According to DFT (r2SCAN), diffusion of the interstitial O along the coherent interface of C54 TiSi2(001) with O-terminated α-quartz SiO2(0001) (supercell of 1:1 surface unit cells, 0.1° in-plane rotation, -2.9% and -3.4% strain applied to SiO2, indexed with a < b < c) (remark: this method missed its lab check; an idealized interface) has an energy change on moving the defect from bulk TiSi2 to the boundary (negative if energetically favourable) of -2.89 eV.
At the DFT (r2SCAN) level, diffusion of the pair of substitutional C and a vacancy on Si sites along the (113) twin boundary in C54 TiSi2 (with a the shortest axis and c the longest) (remark: not checked against measurements; may depend on the cell's width) shows an energy change on moving the defect from bulk TiSi2 to the boundary (negative if energetically favourable) of -2.58 eV.